According to r2SCAN meta-GGA, Y3RuO6(21-31) (R-3) (remark: may be polar) has a surface energy of 1.29 J/m².